[RPBE//r2SCAN+rVV10] α-cristobalite SiO2(101) with 4.9 single silanols per nm², reaction O-Co(iPr-amd)* + H2O + H2O → O-Co(OH)* + HiPr-amd + H2O (co-reactant's ligand exchange; following O-H* + Co(iPr-amd)2 → O-Co(iPr-amd)* + HiPr-amd; the grafted Co is bonded to one O and one OH of the surface; iPr-amd = N,N'-diisopropylacetamidinato), 1.63 nm² cell (remark: r2SCAN+rVV10 missed its lab check on barriers; the reference surface isn't in its lowest form; the reference surface relaxed to a lower form): activation energy from the adsorbed state = 0.29 eV, apparent barrier referenced to separated reactants = -0.23 eV, Ea,rev (from adsorbed products) = 0.39 eV, overall reaction barrier, maximum energy rise from any state to a subsequent state, including product desorption = 0.54 eV
[rev-vdW-DF2//r2SCAN+rVV10] bare Ge(100) showing the p(2×2) buckled-dimer structure, reaction TiCl3* → TiCl2* + Cl* (further dissociation; following TiCl4 → TiCl3* + Cl*; the grafted Ti is bonded to two Ge of the surface), surface cell area 1.28 nm² (remark: not checked against measurements; a spin crossing wasn't calculated): E_act = 1.61 eV